Crystal  Symmetry  Case  Method  net magnetization [Bohr magnetons per atom]
PdCoSi  #129  (1 0 0) facet, 3.5 Å film  BEEF-vdW  0.38
Ni8Sb  I4/mmm  -  DFT-HSE06  0.56